Calculated properties

PBEsol run on HfSnSi2O8 (space group Pm), +3% biaxial (001) strain at constant perpendicular cell length finished: mean electron effective mass = 0.36 electron masses
PBE run on empressite (AgTe), ε_biax = -3.6% in the (001) plane finished: mean electron effective mass = 0.16 electron masses
LDA run on NaAg2PS4 (space group I-42m) finished: mean electron effective mass = 0.24 electron masses
PBE run on Ag3Cu3N2 (space group P-4m2) finished: mean electron effective mass = 0.61 electron masses
r2SCAN run on Mg2GeSnO6 (space group Cc), +1.5% biaxial strain in the (100) plane finished: mean electron effective mass = 0.39 electron masses
GLLB-SC run on Al7Ga2P3As6 (space group Cm), -4.5% uniaxial strain along [100], other dimensions held finished: mean electron effective mass = 0.34 electron masses
PBE+D3(BJ) run on GeSi2N4 (space group Pm), -0.8% biaxial strain in the (100) plane finished: mean electron effective mass = 0.47 electron masses
optB88-vdW run on In3AlN4 (space group Pm), +1.5% biaxial strain in the (100) plane, other dimensions held finished: mean electron effective mass = 0.06 electron masses